Computed values

LaPd5 (space group F-43m) by PBEsol (remark: without LO-TO splitting) -> highest-frequency Γ mode without LO–TO splitting 285 cm⁻¹